formula & space group & system & theory & distance between the Ti-O neighbours that the load stretches most (at 0% shear strain) [Å] & distance between the Ti-O neighbours that the load stretches most (at 1.4% shear strain) [Å] & distance between the Ti-O neighbours that the load stretches most (at 3.5% shear strain) [Å] & distance between the Ti-O neighbours that the load stretches most (at 7% shear strain) [Å] & distance between the Ti-O neighbours that the load stretches most (at 10.5% shear strain) [Å] & distance between the Ti-O neighbours that the load stretches most (at 14% shear strain) [Å] \\
\hline
TiO$_{2}$ & I4$_{1}$/amd, No. 141 & anatase, (001)[010] shear, remaining stresses relaxed to zero & r²SCAN & 1.986 & 1.987 & 1.990 & 2.007 & 2.037 & 2.078 \\